DFT results

Compound & Symmetry & Theory & Coefficient of the k-linear term in the conduction-band-edge spin splitting calculated with HSE06 [eV Å] & Overall weight of one spin axis in the CB-edge spin texture with the HSE06 hybrid functional [%] & Offset of the smallest direct gap above the band gap from the HSE06 hybrid functional with spin-orbit interaction [eV] & Overall weight of one spin axis in the VB-edge spin texture with the HSE06 hybrid functional [%] & Valley splitting at the valence band maximum (HSE06) [meV] & Rashba-like share of the spin pattern at the bottom of the conduction band (HSE06 hybrid functional) [%] \\
\hline
STeTl & No. 1 & HSE06 with spin-orbit coupling & 0.35 & 63 & 0.02 & 99 & 0.000 & 26 \\